Formula  System  Theory  Remark  Result
interfacial Ge dangling bond (Si₂Ge back-bonds) at SiO2 on unstrained Si0.5Ge0.5(001)  in the Si0.5Ge0.5, 0.9 Å away from interface 1  HSE  one site in one model; this method failed its lab check on Si and SiC  vertical CTL from q = 0 to q = -1 with respect to the Si0.5Ge0.5 VBM 0.84 eV; Franck-Condon shift in the final state of the 0 → -1 charge transition 0.53 eV; vertical CTL from q = -1 to q = 0 with respect to the Si0.5Ge0.5 VBM -0.25 eV; Franck-Condon shift in the final state of the -1 → 0 charge transition 0.55 eV; mass-weighted distortion ΔQ (0/-1) 4.9 amu^½ Å
Si vacancy near the pseudomorphic Si0.5Ge0.5/Si(001) interface  depth in Si0.5Ge0.5 = 2.1 Å relative to interface 1, first-shell neighbours 2×Ge, 2×Si  HSE  one site in one model; this method missed its lab check; includes rebonding  vertical CTL from q = -1 to q = -2 with respect to the Si0.5Ge0.5 VBM 0.76 eV; Franck-Condon shift in the final state of the -1 → -2 charge transition 0.34 eV; vertical CTL from q = -2 to q = -1 with respect to the Si0.5Ge0.5 VBM 0.20 eV; Franck-Condon shift in the final state of the -2 → -1 charge transition 0.22 eV; mass-weighted distortion ΔQ (-1/-2) 8.5 amu^½ Å